Simulation summary

We ran RPBE on interstitial B at the coincidence interface of Si-terminated NiSi2(111) with Ti-terminated TiN(111) (A = 0.88 nm² per solute, coincidence lattice of 7:12 surface meshes, azimuthal rotation 10.9°, TiN strained by -2.8% and -2.8%) (remark: the same calculation in r2SCAN missed its lab check; an idealized interface, with no sites tried inside the TiN; the conductor would break within itself first; a host atom has crossed to the other face) and found that its Rice-Wang change in the work of separation per solute atom (negative if embrittling) (solute on the NiSi2 fracture surface) is 0.33 eV.